{"formula": "amorphous InGaZnO4 (cooled at 3 K/ps)", "case": "O atom (neighbours Ga at 1.83 Å (which has 4 O), In at 2.05 Å (5 O), In at 2.23 Å (6 O)), defect-free, quenched sample 5", "xc": "LAK ΔSCF on r2SCAN geometries", "remark": "not checked against measurements; a learned potential made the glass", "O 1s core-level shift (CLS) from the mean O binding energy in the pristine film [eV]": -0.33}
{"formula": "dried non-crystalline SiO₂ with strained, surface-exposed Si and free OH at an areal density of 1.4 nm⁻²", "case": "O atom (in C3H6O; bonded to C, and to Si of the surface) of reacted acetone (inserted into a surface Si-O bond), coverage 0.69 per nm²", "xc": "HSE06 ΔSCF on r2SCAN+rVV10 geometries", "remark": "not checked against measurements; one small patch, and a learned potential made the glass; the surface is metastable, as it has a lower form; other products may be lower", "core-level O 1s binding-energy shift (relative to O bonded to C in gaseous acetone) [eV]": 0.12}
{"formula": "amorphous In-Ga-Zn oxide (In:Ga:Zn = 2:2:1)", "case": "O atom (of a hydroxyl; neighbours Zn at 1.99 Å (which has 4 O), Ga at 2.05 Å (5 O), In at 2.24 Å (4 O); H at 0.977 Å; 0.98 Å from the defect) at interstitial H (charge -1; as a hydroxyl; nearest metals Ga at 2.3 Å, In at 2.4 Å, In at 2.4 Å, Zn at 2.5 Å and Ga at 2.5 Å)", "xc": "r2SCAN ΔSCF", "remark": "a learned potential made the glass; it may ionize in a larger cell; metals trap two of the electrons, and in HSE06 such forms are almost never as stable as charge +1; without the cell's charged background, about 0.2 eV higher per unit of positive charge", "O 1s core-level shift (CLS) from the mean O binding energy in the pristine film [eV]": 0.98}